We ran GGA-PBEsol on the band of the C-H stretch of CH bonded to two C and Mo (one mode per cell) at the reacting site before the step C5H5* + H* → CpH (earlier: CpH dissociates at a bond to H) on pristine Mo(110) (A_cell = 1.1 nm²) (remark: such values missed their lab check in r2SCAN+rVV10) and found that its harmonic vibrational wavenumber ν̃ is 3126 1/cm.
When a S–Ni defect pair (S(Si)–Ni(i)) in diamond cubic elemental silicon (Fd-3m, cubic) (charge +1, spin 1/2, about C1 symmetry, nucleus: Ni with 1 S at 2.22 Å and 5 Si at 2.28 to 2.57 Å, part of the defect and with the most spin) is calculated with HSE, the Voronoi spin population of the atom is 0.271 electrons, the s-projected spin magnetization within the atom's PAW sphere is 0.017 electrons, the p-orbital spin population in the atom's PAW sphere is 0.004 electrons and the d-orbital spin population in the atom's PAW sphere is 0.226 electrons.
We ran r2SCAN+rVV10 on rev-vdW-DF2 geometries on an ordered monolayer of the phosphonic acid C6H7O3P (R-PO(OH)2 → RPO3H* + ½ H2, R = phenyl) on clean rhodium (111) surface (surface density 4.02 molecules per nm², 2 in each cell) (remark: not checked against measurements) and found that its reaction energy per molecule relative to the uncoated surface and gas-phase molecules (negative = favorable) is -2.15 eV and its WF of the uncoated surface is 5.24 eV.
We ran DD-PBE0 on HSE06 geometries on a Mg–H defect pair (Mg(Al)–H(i)) in wurtzite aluminium nitride (charge -1, spin 1/2, about Cs symmetry, nucleus: N with 3 Al at 1.84 to 1.87 Å, 1 Mg at 2.04 Å and 1 H at 2.07 Å, 2.07 Å from the atom with the most spin, mean of 2 alike) (remark: this charge is never the stable one) and found that its ¹⁴N isotropic hyperfine coupling constant is 19.6 MHz, its axial part b of the ¹⁴N hyperfine interaction (A∥ = a_iso + 2b) is 4.92 MHz, its ¹⁴N nuclear quadrupole coupling constant is -0.71 MHz and its Voronoi spin population of the atom is 0.091 electrons.
We ran GGA-PBEsol on the band of the O-H stretch of weakly hydrogen-bonded OH bonded to Si (one mode per cell) at the reacting site before the step O-HfCl3* + tBuOH → O-HfCl2(OtBu)* + HCl (earlier: HfCl4 binds at O-H and loses Cl as HCl) on α-cristobalite SiO2(101) surface with 4.9 single silanol groups per nm² (A_cell = 1.6 nm²) and found that its mean internuclear distance r of the bonds taking part in the stretch is 0.977 Å.
We ran G0W0@ωB97X-D3(BJ)//ωB97X-D3(BJ) on gaseous NBr2 (name: nitrogen dibromide) (remark: not checked against measurements) and found that its binding energy of occupied level 7, counted from the highest, with levels of like energy grouped is 13.9 eV, its binding energy of occupied level 8, counted from the highest, with levels of like energy grouped is 14.3 eV, its binding energy of occupied level 9, counted from the highest, with levels of like energy grouped is 14.6 eV, its binding energy of occupied level 10, counted from the highest, with levels of like energy grouped is 15.2 eV, its binding energy of occupied level 11, counted from the highest, with levels of like energy grouped is 15.5 eV and its binding energy of occupied level 12, counted from the highest, with levels of like energy grouped is 21.1 eV.
When an O atom (bonded to 3 In and 1 Zn; 3.49 Å from the defect) at interstitial H (charge +1; as a hydroxyl; nearest metals Ga at 2.2 Å, Zn at 2.4 Å, Zn at 2.6 Å, Ga at 2.9 Å and In at 2.9 Å) in amorphous In-Ga-Zn-O (In:Ga:Zn = 2:1:3) is calculated with HSE06 on r2SCAN geometries (remark: such values missed their lab check; a learned potential made the glass), the C_Q (e²qQ/h) of ¹⁷O is 3.85 MHz.
We ran r2SCAN+rVV10 on the etch step (*N)Si(OH)3 + H2O(g) + H2O(g) → *NH + H2O(g) + Si(OH)4(g) (H2O breaking the last Si-N back bond, with a second H2O as the proton's relay; once the site has reacted with 2 H2O) on a-Si3N4 (NH2 areal density = 4.3 nm⁻², NH areal density = 4.3 nm⁻²) (Si site, reactant r(Si-O) = 1.62, 1.64, 1.64 Å and r(Si-N) = 1.75 Å, rupture of the 1.75 Å bond, A_cell = 1.16 nm²) (remark: its edge-sharing tetrahedra may be unusually reactive; one patch of a glass that a learned potential made; one site of one small amorphous model; the surface is metastable, as it has a lower form) and found that its ZPE correction to the reaction energy (separated reactants → separated products) is 0.02 eV.